Calculated properties

At the HSE level, carbon substituting for oxygen together with added hydrogen near the amorphous HfO2/amorphous InGa3Zn2O8 interface (distance from interface 2 into the amorphous InGa3Zn2O8: 6.8 Å) (remark: one site in one model; this method missed its lab check) shows a C-13 A_iso for the atom with the most unpaired spin in the +4 charge state of 78.1 MHz. At the HSE level, interstitial C near the polar-face SiO2/4H-SiC interfaces, model 3 (4.8 Å deep in amorphous SiO2, counted from interface 1 (Si face (0001) of 4H-SiC), coordinated by 1 O and 1 Si at charge +2, by 1 O and 2 Si at charge -2) (remark: one site in one model; its depth differs with its charge; this method missed its lab check) shows a C-13 A_iso for the atom with the most unpaired spin in the -1 charge state of 43.0 MHz.